DFT results

reaction Ir(CH2CHCHCH2)(Cp)* → Ir(cyclo[CCHCHCHCH])(CH2CHCHCH2)* + H* on Ir(111) precovered with 1.9 (Cp) per nm², 1.61 nm² of surface per periodic cell by RPBE//rev-vdW-DF2 (remark: the layer has a lower arrangement that the search missed; any barrier to entering the layer is left out) => transition-state energy referenced to the vapour-phase reactant 1.24 eV
p(2×2)-O on Ru(0001) at a quarter monolayer in hcp hollows, band of the antisymmetric Ru-C stretch of CH bonded to two C and Ru (the lower in wavenumber of 2 such; 3 modes per cell) at the reacting site after the step RuCp2 → C10H9Ru* + H* (RuCp2 dissociates at a C-H bond of a ring), cell covering 1.0 square nanometres by r2SCAN+rVV10 (remark: such values missed their lab check in r2SCAN+rVV10; the product may have lower forms) => harmonic frequency ω of the band's lowest-frequency mode 375 1/cm, max. harmonic freq. in the band 410 1/cm
CF3 adsorbed on amorphous Al2O3 with 7.2 OH per nm², coverage 0.90 per nm², intact by r2SCAN+rVV10 (remark: one small patch, and a learned potential made the glass; the surface is metastable, as it has a lower form) => q_ads (Bader, net) -0.05 e, E_vac(after adsorption) − E_vac(before adsorption) 0.00 eV, absolute net spin population of the adsorbate from Hirshfeld analysis 0.94 μ_B
missing oxygen atom near the interface of o-Hf0.5Zr0.5O2(100) on a-Al2O3, interface 2, depth 2.9 Å into a-Al2O3, 3 aluminum neighbors by HISS (remark: one site in one model; a lower structure may be missing; the same calculation in HSE06 missed its lab check) => (+2/0) charge transition level above the VBM of orthorhombic Hf0.5Zr0.5O2 5.47 eV
O vacancy with added H near the interface of SiO2 on Si0.75Ge0.25(001) strained to Si, 1.8 Å deep in a-SiO2, measured from interface 1 by HSE (remark: one site in one model; not checked against measurements) => E_bind(H) referenced to H interstitial 5.4 Å deep in a-SiO2, E_F = E_V of Si0.75Ge0.25, positive for binding 1.23 eV
wurtzite gallium nitride (P63mc, #186), Mn–Si defect pair (Mn_Ga–Si_Ga), charge 0, spin 5/2, about Cs symmetry, nucleus: Ga with 4 N at 1.91 to 1.96 Å, 3.2 Å from the atom with the most spin, mean of 2 alike by PBEsol on HSE06 geometries (remark: the isotropic part lacks core polarization) => gallium-69 contact hyperfine constant 11.2 MHz, ⁶⁹Ga anisotropic hyperfine parameter b (A∥ = a + 2b) 0.62 MHz
a-In–Ga–Zn–O with cation ratio In:Ga:Zn = 3:2:1, O atom (bonded to 1 In, 2 Ga and 1 Zn at 1.86 to 2.32 Å), quenched sample no. 5, free of defects by r2SCAN with semicore states (remark: such values missed their lab check; a learned potential made the glass) => C_Q (e²qQ/h) of ¹⁷O -3.22 MHz
aqueous [Co(C2HO4)(H2O)5]²⁺, octahedral, singlet, ligand bound by 1 carboxyl O, protonated at carboxyl O; ligand, in any protonation state: oxalate by B3LYP-D4/C-PCM with 12 explicit outer waters (remark: a structure keeps a stray imaginary mode) => average bond distance between Co and the carboxyl O of the ligand 1.906 Å, mean Co–O(aqua) distance 1.922 Å, total number of HBs donated to the outer solvating waters 10, number of hydrogen bonds donated to the solute by outer-shell water molecules 3
bcc tantalum, V_Ta-mediated Ag_Ta diffusion, path: the lowest for long-range travel by GGA-PBEsol (remark: this method missed its lab check) => ΔV_m (> 0 if the migration barrier rises under compression) 1.6 Å³, biaxial strain sensitivity of the activation energy for migration, (110) plane, tension positive, signed minimum over orientations -59 meV/%, rate of change of the diffusion barrier with equibiaxial tensile strain in the (110) plane, highest value over orientations 19 meV/%, strain coefficient of the migration energy under uniaxial tension along [100] -6 meV/%
amorphous In-Zn-O with In:Zn = 1:3, Zn atom (bonded to 4 O at 1.94 to 2.17 Å), quenched sample no. 5, free of defects by r2SCAN with semicore states (remark: such values missed their lab check; a learned potential made the glass) => ⁶⁷Zn quadrupole coupling constant (C_Q) 28.1 MHz
O on C's site near the interface of SiO2 on the polar faces of 4H-SiC, 0.1 Å into the amorphous SiO2 from interface 2, the C face, (000-1), of 4H-SiC against SiO2, at a site bonded to 4 Si, Fermi level at the VBM of 4H-SiC, against O2 molecules and graphite by HSE (remark: one site in one model; not checked against measurements) => formation energy of the +2 charge state -3.85 eV, formation energy of the +1 charge state -2.15 eV, formation energy of the 0 charge state -0.32 eV
wurtzite beryllium oxide (P63mc, #186), interstitial Cu (Cu_i), minimum-energy geometry along the jump path by r²SCAN (remark: a rival form or path lies close; the supercell may bias an open shell's anisotropy; not checked against measurements) => algebraically smallest eigenvalue of P_ij, the elastic dipole tensor, in the 0 charge state (positive if the crystal expands) 20.4 eV, intermediate eigenvalue of the elastic dipole tensor in charge state 0 (positive for lattice expansion) 22.4 eV, highest principal component of the elastic dipole tensor, P_max (charge state 0, positive for expansion of the host) 35.3 eV